ordered Zn₀.₇₅Hg₀.₂₅Te (Amm2), chemically ordered, Imm2 / PBEsol / energy relative to the P-43m order 4.179 meV/atom